Simulation summary

Compound, Symmetry, Theory, Magnetic moment [μB/atom]
CeMgSn, Pnma, DFT-r2SCAN, 0.64